Sr<sub>2</sub>Cu<sub>4</sub>Ga<sub>3</sub>Al (P-4m2) was studied in DFT (r2SCAN), where its resistivity × MFP, worst axis equals 24.6 ×10⁻¹⁶ Ω m².
Within DFT (r2SCAN), HfAuSi (Pnma) is found to have a resistivity × MFP, worst axis of 25.2 ×10⁻¹⁶ Ω m².
Within DFT (r2SCAN), Ti<sub>2</sub>PtGa (P4/mmm) is found to have a resistivity × MFP, worst axis of 17.8 ×10⁻¹⁶ Ω m².
Within DFT (r2SCAN), Sr<sub>2</sub>Ir<sub>3</sub>AgSb<sub>4</sub> (P-4m2) is found to have a resistivity × MFP, worst axis of 43.1 ×10⁻¹⁶ Ω m².
NiRh<sub>4</sub>Cu (P4/mmm) was studied in DFT (r2SCAN), where its resistivity × MFP, worst axis equals 7.02 ×10⁻¹⁶ Ω m² and its spin polarization of the current equals -7 %.
Within DFT (r2SCAN), Sr<sub>2</sub>Ir<sub>4</sub>Ga<sub>3</sub>Sn (P-4m2) is found to have a resistivity × MFP, worst axis of 36.0 ×10⁻¹⁶ Ω m².
SrNi2Sn2 (Fddd) was studied in DFT (r2SCAN), where its resistivity × MFP, worst axis equals 20.9 ×10⁻¹⁶ Ω m².
Within DFT (r2SCAN), CaCu<sub>2</sub>In (Pmma) is found to have a resistivity × MFP, worst axis of 17.2 ×10⁻¹⁶ Ω m².
CaNi<sub>2</sub>P<sub>2</sub> (P4/nmm) was studied in DFT (r2SCAN), where its resistivity × MFP, worst axis equals 20.1 ×10⁻¹⁶ Ω m².
Sr4GeBi (C2/c) was studied in DFT (r2SCAN), where its resistivity × MFP, worst axis equals 868 ×10⁻¹⁶ Ω m² and its spin polarization of the current equals 6 %.
Within DFT (r2SCAN), η-Mn<sub>3</sub>N<sub>2</sub> is found to have a resistivity × MFP, worst axis of 52.6 ×10⁻¹⁶ Ω m².
Within DFT (r2SCAN), Co2PdPt3 (P4/mmm) is found to have a resistivity × MFP, worst axis of 13.6 ×10⁻¹⁶ Ω m² and a spin polarization of the current of 28 %.
Within DFT (r2SCAN), Ba<sub>2</sub>Rh<sub>4</sub>InSb<sub>3</sub> (P-4m2) is found to have a resistivity × MFP, worst axis of 34.7 ×10⁻¹⁶ Ω m².
Within DFT (r2SCAN), HoPdGe (Imm2) is found to have a resistivity × MFP, worst axis of 51.6 ×10⁻¹⁶ Ω m².
Within DFT (r2SCAN), YPd2Zn10 (Fmmm) is found to have a resistivity × MFP, worst axis of 12.2 ×10⁻¹⁶ Ω m².
La2Pd2Al (Immm) was studied in DFT (r2SCAN), where its resistivity × MFP, worst axis equals 16.2 ×10⁻¹⁶ Ω m².
Within r2SCAN+rVV10, Rb<sub>2</sub>AgCrSe<sub>4</sub> (Fddd) is found to have a resistivity × MFP, worst axis of 848 ×10⁻¹⁶ Ω m² and a spin polarization of the current of 100 %.
Within DFT (r2SCAN), MgNbAu<sub>2</sub> (P4/mmm) is found to have a resistivity × MFP, worst axis of 12.4 ×10⁻¹⁶ Ω m².
Within DFT (r2SCAN), Sc<sub>4</sub>RuIn (C2/c) is found to have a resistivity × MFP, worst axis of 27.3 ×10⁻¹⁶ Ω m² and a spin polarization of the current of -5 %.
Within DFT (r2SCAN), Nb2WGa2 (P4/mbm) is found to have a resistivity × MFP, worst axis of 31.9 ×10⁻¹⁶ Ω m².
Eu<sub>3</sub>Cu<sub>8</sub>Sn<sub>4</sub> (P6<sub>3</sub>mc) was studied in DFT (r2SCAN), where its resistivity × MFP, worst axis equals 58.5 ×10⁻¹⁶ Ω m².
Within DFT (r2SCAN), U<sub>6</sub>Mn (I4/mcm) is found to have a resistivity × MFP, worst axis of 17.2 ×10⁻¹⁶ Ω m² and a spin polarization of the current of -15 %.
Within DFT (r2SCAN), NdAgAs<sub>2</sub> (P4/nmm) is found to have a resistivity × MFP, worst axis of 473 ×10⁻¹⁶ Ω m².
MgTi<sub>2</sub>CrIr<sub>2</sub>Al<sub>2</sub> (P-4m2) was studied in DFT (r2SCAN), where its resistivity × MFP, worst axis equals 183 ×10⁻¹⁶ Ω m² and its spin polarization of the current equals 100 %.